First-principles data

ωB97X-D3(BJ) predicts that the gas-phase oxidative addition RhCl(CO)2 + H2S → RhH(SH)Cl(CO)2 has an internuclear distance R(S-H) of the ruptured bond in the reaction product of 2.80 Å, a Mayer bond order of the broken S-H bond in the product of 0.04, a new Rh–S bond length in the product of 2.27 Å, a Rh-S Mayer BO (bond formed, product) of 1.04, a new Rh–H bond length in the product of 1.50 Å and a Rh-H Mayer BO (bond formed, product) of 0.91.

ωB97X-D3(BJ) predicts that the transition state of the gas-phase oxidative addition Rh(EtCp) + H2S → RhH(EtCp)(SH) (triplet PES, step 1/2) has a S–H distance (bond broken in the reaction) of 1.39 Å, a sulfur-hydrogen bond order from Mayer analysis for the bond that the reaction breaks of 0.83, a r(Rh–S) for the bond made in the reaction of 2.38 Å, a Rh-S MBO (bond formed on reaction) of 0.57, a r(Rh–H) for the bond made in the reaction of 2.07 Å and a Rh-H MBO (bond formed on reaction) of 0.14.